Calculated properties

1. Mo12PtGe3 (space group #47), gallium atom occupying a germanium lattice site (GaGe) (site 2 of 2), 1 of 6 replaced: DFT-r2SCAN ΔE_sub -0.1 eV
2. V4ZnGeC2 (space group #187), nitrogen atom occupying a carbon lattice site (N_C), 1 of 8 replaced: DFT-r2SCAN ΔE_sub -1.1 eV
3. Bi2Sb2S3Se3, tin atom occupying an antimony lattice site (SnSb) (6-fold site) in a sheet, 1 of 12 replaced: MACE-MPA-0 (machine-learned potential) ΔE_sub -0.3 eV
4. delta-Pd2Al3, arsenic atom occupying an aluminum lattice site (AsAl) (11-fold site), 1 of 27 replaced: optB86b-vdW (remark: doubtful: it includes the strain energy of another functional's geometry) ΔE_sub 1.2 eV
5. Pd2In3 (space group P-3m1), Be substituting for Pd, 1 in 18: PET-MAD-S 1.6 (machine-learned potential) ΔE_sub 2.2 eV
6. Ga6PAs5 (space group Pm), Sn substituting for As (site 3 of 5), 1 in 10: DFT-HSE06 (remark: doubtful: it includes the strain energy of another functional's geometry) ΔE_sub 2.1 eV
7. CuHgSeBr (space group #51), aluminum atom occupying a mercury lattice site (AlHg) (site 2 of 2), 1 of 8 replaced: r²SCAN+D3(BJ) ΔE_sub -0.4 eV
8. Mo7RuN8 (space group P3m1), C substituting for N (site 4 of 4), 1 in 16: DFT-HSE06 (remark: doubtful: it includes the strain energy of another functional's geometry) ΔE_sub 1.0 eV
9. Sn2Si3 (space group #8), antimony atom occupying a tin lattice site (SbSn) (site 1 of 4), 1 of 12 replaced: DFT-HSE06 (remark: doubtful: it includes the strain energy of another functional's geometry) ΔE_sub 0.8 eV
10. TaIr (space group #51), cobalt atom occupying an iridium lattice site (CoIr) (site 2 of 2), 1 of 12 replaced: DFT-r2SCAN ΔE_sub 1.4 eV
11. ScPtGaAl (space group #36), cadmium atom occupying an aluminum lattice site (CdAl), 1 of 8 replaced: PET-OMat-S (machine-learned potential) ΔE_sub 1.2 eV
12. BaCuSn (space group #187), cobalt atom occupying a copper lattice site (CoCu), 1 of 8 replaced: DFT-PBEsol ΔE_sub 0.8 eV